First-principles data

amorphous phase of In-Ga-Zn-O with 3:1:1 cation stoichiometry, O atom (bonded to 2 In and 1 Ga; 2.80 Å from the defect) at an O vacancy holding one H (charge +1; as H on metal; the missing O was bonded to 3 In and 1 Zn; nearest metals In at 2.1 Å, In at 2.2 Å, Zn at 2.2 Å, In at 2.4 Å and Ga at 2.9 Å) / LAK on r2SCAN geometries (remark: such values missed their lab check; a learned potential made the glass) / ¹⁷O quadrupole coupling constant (C_Q) 5.52 MHz
amorphous phase of In-Ga-Zn-O with 3:1:2 cation stoichiometry, O atom (bonded to 1 In, 1 Ga and 1 Zn; 3.45 Å from the defect) at an O vacancy holding one H (charge -1; as H on metal; the missing O was bonded to 1 In and 2 Zn; nearest metals Zn at 1.8 Å, Zn at 2.0 Å, In at 2.1 Å, In at 3.3 Å and Ga at 3.4 Å) / LAK on r2SCAN geometries (remark: such values missed their lab check; a learned potential made the glass; it may ionize in a larger cell; metals trap two of the electrons, and in HSE06 such forms are almost never as stable as charge +1) / ¹⁷O quadrupole coupling constant (C_Q) 4.06 MHz
amorphous Ga-Zn-O with Ga:Zn = 5:1, O atom (bonded to 3 Ga; 1.85 Å from the defect) at an O vacancy (charge +2; the missing O was bonded to 3 Ga; nearest metals Ga at 1.8 Å, Ga at 1.9 Å, Ga at 2.6 Å, Ga at 3.2 Å and Ga at 3.3 Å) / r2SCAN meta-GGA (remark: such values missed their lab check; a learned potential made the glass; includes a lasting rearrangement of the glass) / ¹⁷O quadrupole coupling constant (C_Q) 5.40 MHz / η$_{Q}$ 0.39
amorphous In-Zn-O with In:Zn = 5:1, O atom (bonded to 3 In; 2.87 Å from the defect) at an O vacancy (charge 0; the missing O was bonded to 4 In; nearest metals In at 1.9 Å, In at 1.9 Å, In at 2.3 Å, In at 2.4 Å and In at 3.8 Å) / r2SCAN meta-GGA (remark: such values missed their lab check; a learned potential made the glass; it may ionize in a larger cell) / ¹⁷O quadrupole coupling constant (C_Q) 6.56 MHz / η$_{Q}$ 0.26
amorphous Ga-Zn-O with Ga:Zn = 1:2, O atom (bonded to 2 Ga and 2 Zn at 1.90 to 2.05 Å), non-defective cell, melt-quench realization 6 / HSE06 on r2SCAN geometries (remark: such values missed their lab check; a learned potential made the glass) / ¹⁷O quadrupole coupling constant (C_Q) 2.74 MHz
amorphous Ga-Zn-O with Ga:Zn = 1:1, O atom (bonded to 2 Ga and 2 Zn; 3.23 Å from the defect) at interstitial H (charge -1; as H on metal; nearest metals Zn at 1.6 Å, Zn at 2.2 Å, Zn at 2.4 Å, Zn at 2.8 Å and Ga at 2.8 Å) / HSE06 on r2SCAN geometries (remark: such values missed their lab check; a learned potential made the glass; usually not the lowest form at this charge; includes a lasting rearrangement of the glass) / ¹⁷O quadrupole coupling constant (C_Q) -2.07 MHz
amorphous In-Zn-O with In:Zn = 1:2, O atom (bonded to 2 In and 2 Zn at 1.96 to 2.24 Å), non-defective cell, melt-quench realization 5 / r2SCAN meta-GGA (remark: such values missed their lab check; a learned potential made the glass) / ¹⁷O quadrupole coupling constant (C_Q) -1.72 MHz / η$_{Q}$ 0.65
amorphous Ga-Zn oxide (Ga:Zn = 2:1), O atom (bonded to 2 Ga and 1 Zn; 1.60 Å from the defect) at interstitial H (charge +1; as a hydroxyl; nearest metals Ga at 2.3 Å, Zn at 2.4 Å, Ga at 2.5 Å, Ga at 2.5 Å and Zn at 2.6 Å) / LAK on r2SCAN geometries (remark: such values missed their lab check; a learned potential made the glass; the sign means little, as η is near 1) / ¹⁷O quadrupole coupling constant (C_Q) -3.55 MHz
amorphous phase of In-Ga-Zn-O with 2:3:1 cation stoichiometry, O atom (bonded to 3 In and 1 Zn; 2.81 Å from the defect) at an O vacancy (charge +2; the missing O was bonded to 2 In, 1 Ga and 1 Zn; nearest metals In at 2.1 Å, Ga at 2.2 Å, In at 2.3 Å, Zn at 2.6 Å and In at 3.2 Å) / LAK on r2SCAN geometries (remark: such values missed their lab check; a learned potential made the glass) / ¹⁷O quadrupole coupling constant (C_Q) 3.66 MHz
amorphous In-Ga-O with In:Ga = 1:1, O atom (bonded to 2 In and 1 Ga; 3.36 Å from the defect) at an O vacancy holding two H (charge +2; as one H on metal and a hydroxyl; the missing O was bonded to 3 Ga; nearest metals Ga at 1.9 Å, Ga at 2.0 Å, Ga at 2.4 Å, In at 3.3 Å and Ga at 3.3 Å) / r2SCAN meta-GGA (remark: such values missed their lab check; a learned potential made the glass) / ¹⁷O quadrupole coupling constant (C_Q) 5.59 MHz / η$_{Q}$ 0.72
amorphous phase of In-Ga-Zn-O with 3:2:1 cation stoichiometry, O atom (bonded to 2 In and 2 Zn; 3.32 Å from the defect) at interstitial H (charge -1; as H on metal; nearest metals In at 1.8 Å, In at 1.9 Å, Zn at 3.0 Å, In at 3.2 Å and Ga at 3.2 Å) / r2SCAN meta-GGA (remark: such values missed their lab check; a learned potential made the glass; usually not the lowest form at this charge; includes a lasting rearrangement of the glass) / ¹⁷O quadrupole coupling constant (C_Q) -2.53 MHz / η$_{Q}$ 0.84
amorphous In-Zn oxide (In:Zn = 2:1), O atom (bonded to 1 In and 2 Zn; 3.16 Å from the defect) at an O vacancy holding one H (charge +1; as H on metal; the missing O was bonded to 3 In and 1 Zn; nearest metals In at 2.0 Å, Zn at 2.2 Å, In at 2.2 Å, In at 2.7 Å and Zn at 3.3 Å) / LAK on r2SCAN geometries (remark: such values missed their lab check; a learned potential made the glass) / ¹⁷O quadrupole coupling constant (C_Q) -1.90 MHz
amorphous In-Ga-O with In:Ga = 1:5, O atom (bonded to 2 In and 1 Ga; 2.88 Å from the defect) at an O vacancy holding one H (charge -1; as H on metal; the missing O was bonded to 3 Ga; nearest metals Ga at 1.8 Å, Ga at 1.8 Å, Ga at 2.0 Å, Ga at 3.3 Å and Ga at 3.6 Å) / LAK on r2SCAN geometries (remark: such values missed their lab check; a learned potential made the glass; metals trap two of the electrons, and in HSE06 such forms are almost never as stable as charge +1) / ¹⁷O quadrupole coupling constant (C_Q) 3.93 MHz
amorphous In-Zn-O with In:Zn = 1:3, O atom (bonded to 3 In and 1 Zn at 1.98 to 2.26 Å), non-defective cell, melt-quench realization 7 / r2SCAN meta-GGA (remark: such values missed their lab check; a learned potential made the glass; the sign means little, as η is near 1) / ¹⁷O quadrupole coupling constant (C_Q) 2.27 MHz / η$_{Q}$ 0.92
amorphous In-Ga-Zn oxide (In:Ga:Zn = 1:4:1), O atom (bonded to 1 In and 2 Ga; 3.95 Å from the defect) at interstitial H (charge +1; as a hydroxyl; nearest metals Ga at 2.3 Å, In at 2.5 Å, In at 2.5 Å, Ga at 2.6 Å and Ga at 2.8 Å) / r2SCAN meta-GGA (remark: such values missed their lab check; a learned potential made the glass) / ¹⁷O quadrupole coupling constant (C_Q) 5.34 MHz / η$_{Q}$ 0.39
amorphous phase of In-Ga-Zn-O with 1:2:1 cation stoichiometry, O atom (bonded to 1 In, 2 Ga and 1 Zn; to 2 Ga and 1 Zn without the defect; 2.49 Å from the defect) at interstitial H (charge -1; as H on metal; nearest metals In at 1.7 Å, Ga at 1.8 Å, Ga at 2.5 Å, Zn at 3.1 Å and Ga at 3.4 Å) / HSE06 on r2SCAN geometries (remark: such values missed their lab check; a learned potential made the glass; usually not the lowest form at this charge; includes a lasting rearrangement of the glass) / ¹⁷O quadrupole coupling constant (C_Q) -4.78 MHz
amorphous In-Zn-O with In:Zn = 1:1, O atom (bonded to 2 In and 2 Zn; 3.40 Å from the defect) at an O vacancy holding one H (charge -1; as H on metal; the missing O was bonded to 1 In and 3 Zn; nearest metals Zn at 2.2 Å, Zn at 2.2 Å, Zn at 2.2 Å, In at 2.3 Å and Zn at 2.7 Å) / HSE06 on r2SCAN geometries (remark: such values missed their lab check; a learned potential made the glass; it may ionize in a larger cell; metals trap two of the electrons, and in HSE06 such forms are almost never as stable as charge +1) / ¹⁷O quadrupole coupling constant (C_Q) 3.05 MHz
amorphous In-Ga-O with In:Ga = 1:2, O atom (bonded to 1 In and 3 Ga; to 3 Ga without the defect; 2.43 Å from the defect) at interstitial H (charge -1; as H on metal; nearest metals Ga at 1.7 Å, In at 2.1 Å, Ga at 2.5 Å, Ga at 3.1 Å and Ga at 3.4 Å) / r2SCAN meta-GGA (remark: such values missed their lab check; a learned potential made the glass; usually not the lowest form at this charge) / ¹⁷O quadrupole coupling constant (C_Q) 3.06 MHz / η$_{Q}$ 0.89
amorphous form of InGaZnO$_{4}$, O atom (bonded to 1 In, 1 Ga and 1 Zn; 3.56 Å from the defect) at an O vacancy with one H 2.1 Å away (charge -1; as H on metal; the missing O was bonded to 1 Ga and 2 Zn; the metals nearest to the vacant site are Zn at 1.4 Å, Ga at 1.6 Å, Zn at 2.8 Å, Zn at 3.4 Å and Zn at 3.6 Å) / LAK on r2SCAN geometries (remark: such values missed their lab check; a learned potential made the glass; metals trap two of the electrons, and in HSE06 such forms are almost never as stable as charge +1) / ¹⁷O quadrupole coupling constant (C_Q) 4.67 MHz
amorphous phase of In-Ga-Zn-O with 5:1:6 cation stoichiometry, O atom (bonded to 1 Ga and 3 Zn; 2.76 Å from the defect) at an O vacancy holding two H (charge 0; as one H on metal and a hydroxyl; the missing O was bonded to 2 In and 1 Ga; nearest metals Ga at 1.9 Å, In at 2.3 Å, In at 2.5 Å, Zn at 3.2 Å and Zn at 3.8 Å) / HSE06 on r2SCAN geometries (remark: such values missed their lab check; a learned potential made the glass; it may ionize in a larger cell) / ¹⁷O quadrupole coupling constant (C_Q) 2.40 MHz
amorphous phase of In-Ga-Zn-O with 2:1:2 cation stoichiometry, O atom (bonded to 1 In, 1 Ga and 1 Zn at 1.87 to 2.12 Å), non-defective cell, melt-quench realization 5 / HSE06 on r2SCAN geometries (remark: such values missed their lab check; a learned potential made the glass) / ¹⁷O quadrupole coupling constant (C_Q) 5.78 MHz
amorphous phase of In-Ga-Zn-O with 1:3:6 cation stoichiometry, O atom (bonded to 3 Ga at 1.89 to 1.90 Å), non-defective cell, melt-quench realization 7 / r2SCAN meta-GGA (remark: such values missed their lab check; a learned potential made the glass) / ¹⁷O quadrupole coupling constant (C_Q) 6.11 MHz / η$_{Q}$ 0.20
amorphous form of In$_{2}$O$_{3}$, O atom (bonded to 4 In; 3.40 Å from the defect) at interstitial H (charge +1; as a hydroxyl; nearest metals In at 2.5 Å, In at 2.6 Å, In at 2.6 Å, In at 3.0 Å and In at 3.4 Å) / r2SCAN meta-GGA (remark: such values missed their lab check; a learned potential made the glass) / ¹⁷O quadrupole coupling constant (C_Q) 5.46 MHz / η$_{Q}$ 0.44
amorphous Ga-Zn-O with Ga:Zn = 1:5, O atom (bonded to 1 Ga and 2 Zn; 3.06 Å from the defect) at an O vacancy (charge 0; the missing O was bonded to 2 Ga and 1 Zn; nearest metals Ga at 1.3 Å, Ga at 1.5 Å, Zn at 2.6 Å, Zn at 3.1 Å and Zn at 3.1 Å) / r2SCAN meta-GGA (remark: such values missed their lab check; a learned potential made the glass) / ¹⁷O quadrupole coupling constant (C_Q) 3.69 MHz / η$_{Q}$ 0.35
amorphous In-Ga-Zn oxide (In:Ga:Zn = 2:1:3), O atom (bonded to 2 In and 2 Zn; 2.41 Å from the defect) at an O vacancy (charge +2; the missing O was bonded to 2 In and 1 Zn; nearest metals Zn at 2.1 Å, In at 2.4 Å, In at 2.8 Å, Zn at 3.1 Å and Zn at 3.1 Å) / HSE06 on r2SCAN geometries (remark: such values missed their lab check; a learned potential made the glass; includes a lasting rearrangement of the glass) / ¹⁷O quadrupole coupling constant (C_Q) 1.78 MHz